| crystal | space group | functional | result |
|---|---|---|---|
| Rb2TeO4 | I4/mmm | DFT-PBEsol | second-order elastic constant C13 22.99 GPa; second-order elastic constant C33 76.08 GPa; second-order elastic constant C44 15.65 GPa; Poisson's ratio (Voigt–Reuss–Hill average) 0.253; longitudinal wave speed cL in a polycrystal 4.510 km/s; transverse elastic wave velocity in the polycrystal 2.594 km/s |
| Cu2Al | I4/mmm | DFT-PBEsol | second-order elastic constant C13 118.5 GPa; second-order elastic constant C33 216.6 GPa; second-order elastic constant C44 106.8 GPa; Poisson's ratio (Voigt–Reuss–Hill average) 0.363 |